Simulation summary

Cs2AgSnBr5Cl in I4mm; PET-OMAD-S (machine-learned potential); volume 32.5 Å3/atom